Calculated properties

* CoSi2 in Fm-3m, cubic, Ar at a vacancy trap on the Si sublattice, argon with 4 Co and 6 Si in its coordination shell: DFT (r2SCAN) (remark: not checked against measurements) interstitial Ar–vacancy binding energy without zero-point correction (positive = attractive) 2.14 eV, ZPE-corrected binding energy of interstitial argon to the vacancy (positive for attraction) 2.14 eV
* Mg at the Σ13 (510) symmetric tilt grain boundary about [001] in fcc Al, Γ = 1/1.22 atoms/nm²: DFT-PBEsol (remark: the same calculation in r2SCAN missed its lab check) segregation energy at the most stable site, relative to a substitutional site in bulk Al (negative = favorable segregation) -0.54 eV
* Br/Si(111) at a coverage of one Br on every top-layer Si atom, etch step (*Si)3SiBr + H2O(g) + H2O(g) → (*Si)3Si(OH) + HBr(g) + H2O(g) (H2O replacing Br, with a second H2O as the proton's relay), 1.15 nm² surface cell: RPBE//r2SCAN+rVV10 (remark: not checked against measurements) coadsorption energy E_coads of both reactant molecules (negative = bound) -0.09 eV, E(separated products) − E(separated reactants) -0.11 eV, reaction energy from separated reactants to adsorbed products -0.20 eV, product desorption energy (total for both gas molecules) 0.09 eV
* gaseous SiMeBr2, name: dibromo(methyl)silicon: G0W0@ωB97X-D3(BJ)//ωB97X-D3(BJ) (remark: not checked against measurements) IE of occupied level 7, numbered from the top with degenerate levels merged 12.8 eV, IE of occupied level 8, numbered from the top with degenerate levels merged 13.0 eV, IE of occupied level 9, numbered from the top with degenerate levels merged 15.1 eV, IE of occupied level 10, numbered from the top with degenerate levels merged 16.2 eV, IE of occupied level 11, numbered from the top with degenerate levels merged 16.8 eV, IE of occupied level 12, numbered from the top with degenerate levels merged 23.2 eV
* (-111) surface of monoclinic HfO2, hydroxylated with 2.3 terminal and 2.3 bridging OH groups per nm², after addition of 0.8 HCl per nm², recoil ejection of HfCl from the surface, single trajectory, 14.87 eV kick to the whole HfCl group along the outward normal (6 Hf-O surface bonds, Hf 2.41 Å below the topmost atom), 1.31 nm² cell at 0 K, fragment taken as the kicked atoms with the ligands they carried, less any lost on the way: r2SCAN molecular dynamics (remark: may be off, as the trajectory didn't conserve energy well) maximum decelerating force on the outgoing fragment 5.85 eV/Å, height gained by the departing fragment at the maximum pull-back force 0.78 angstrom
* P(ads) on the Ti (0001) facet, lowest-energy site at a coverage of 1.9 P/nm²: RPBE on rescaled rev-vdW-DF2 geometries (remark: the same calculation in rev-vdW-DF2 missed its lab check on pure metals; magnetic, but relaxed without spin) E_ads(P) vs. PH3(g) − 3/2 H2(g) (exothermic if < 0) -1.93 eV
* β-Ga2O3, rhodium incorporated on the gallium sublattice (RhGa), charge +1, spin 1/2, on the Ga site with 6 O at a mean 2.00 Å, about Cs symmetry, nucleus: O with 2 Ga at 1.86 to 1.98 Å and 1 Rh at 1.97 Å, 1.97 Å from the atom with the most spin, mean of 2 alike: r2SCAN on HSE06 geometries (remark: in a test radical the isotropic part was over 25% off the all-electron value) a_iso(¹⁷O) -9.02 MHz, uniaxial hyperfine constant b of the oxygen-17 nucleus (A∥ = a + 2b) -9.55 MHz
* metal-insulator-metal stack (amorphous Al2O3, TaN(001) electrodes), model's 5 Al atoms bonded to four O and one N in the amorphous Al2O3 in a stack: PBEsol on r2SCAN geometries (remark: atoms' shifts narrowly missed their lab check; one small model of the interface; the stack has a lower, rebuilt form; the shift's zero is unsure by a few tenths of an eV; the frozen core made Al's shifts 12% off in test molecules) mean initial-state ΔE_B(Al 2p) relative to the mean E_B at 3–5.5 Å from the metal in amorphous Al2O3 0.05 eV, minimum Al 2p initial-state CLS with respect to the average line position 3–5.5 Å from the metal in a-Al2O3 -0.28 eV, maximum initial-state Al 2p binding energy minus the mean value in the amorphous Al2O3 layer 3–5.5 Å from the metal 0.42 eV